- YPtAu (space group I4mm): r²SCAN ρλ along the worst axis 21.3 ×10⁻¹⁶ Ω m²
- Nb₂OsB₂ (space group P4/mnc): r²SCAN ρλ along the worst axis 19.8 ×10⁻¹⁶ Ω m²
- Bi₂NiRhO₆ (space group P2₁/c): r²SCAN+U ρλ along the worst axis 85.4 ×10⁻¹⁶ Ω m², transport spin polarization Pt 99 %
- Sc₂HfCo (space group Pnma): r²SCAN ρλ along the worst axis 33.2 ×10⁻¹⁶ Ω m²